Computed values

Formula  System  Method  2nd to 4th shortest Cu–In interatomic distance [Å]  k_stretch(Cu–In) for the 2nd–4th closest In atoms to Cu [eV/Å²]
cubic diindium trioxide  interstitial copper (Cu(i)), charge +1  HSE06  2.59  4.4